Calculated properties

HSE06 gives the bismuth scandium ruthenium oxide BiSc₂RuO₈ in Cmmm a calculated band gap of 1.56 eV.
HSE06 predicts that BaCe2AgS5 in I4/mcm (remark: HSE06 closes the semilocal gap, though in our runs on magnetic salts it nearly always widened so narrow a gap, so its electrons may have settled in another state) has a calculated band gap of 0.00 eV.